Calculated properties

- Bi1 Mn2 Sb1 (P-6m2): MACE-MPA-0 (machine-learned potential) bulk elastic modulus 62 GPa
- ordered NiGe0.5Si0.5 (P2_1): PET-OMat-S (machine-learned potential) bulk elastic modulus 144 GPa